DFT results

| Crystal | Symmetry | Theory | V/N [Å³/atom] |
|---|---|---|---|
| Mg₅ZnSe₅Te | P3 | PBEsol | 27 |